First-principles data

According to GGA-PBEsol, the (101̄0) face of Pd₆Sn₂Si (P6̄2m) (12.0 Å film) has a work function of 4.68 eV.
According to r2SCAN+SOC, the V_Pt⁰ defect (site 2 of 3) in TaRh₆Pt₅ (Cmmm) (36-atom cell, from the pure elements) (remark: doubtful: it includes the strain energy of another functional's geometry) has a defect formation energy of 2.16 eV.
At the vdW-DF3-opt1 level, La₄Y₂C₃Se₃ (C2/m) shows a volume of 22.6 Å³ per atom.
According to rev-vdW-DF2, Sc₃Au₂Ga₄ (C2/m) (remark: doubtful: it includes the strain energy of another functional's geometry) has an energy of formation of -0.70 eV per atom.